First-principles data

formula; space group; system; method; remark; result
CdSbCl; P21/m, no. 11; -; HSE06+D3(BJ); doubtful: it relaxed to a cell whose proportions differ from the given one's by over 8%; calculated energy gap 0.80 eV
TiGeO4; I-4m2; -1.2% biaxial strain in the (001) plane; PET-OMAD-S+D3(BJ) (machine-learned potential); -; mean atomic volume 10.8 Å^3/atom